Simulation summary

Formula & System & Method & Remark & Segregation energy relative to a substitutional site in bulk Rh (negative = favorable segregation) [eV] \\
\hline
tin at the Σ5 (310)[001] symmetric tilt grain boundary in fcc rhodium & substituting for Rh 2.3 Å from the boundary plane, one solute atom per 0.91 nm² & r2SCAN & this method missed its lab check & -0.18 \\